{"formula": "In8Se7S", "sg": "P3m1", "xc": "PBE+D3(BJ)", "hole mass (harmonic mean over directions) [m_e]": 0.112}
{"formula": "DyMnB4", "sg": "Pbam", "xc": "PBE", "lattice constant a [Å]": 5.903, "lattice constant b [Å]": 11.42, "lattice constant c [Å]": 3.404}